{"compound": "Ba₂V₂O₇ (barium vanadium oxide)", "space_group": "P1̄", "method": "r2SCAN+U", "formation energy [eV/atom]": -2.96}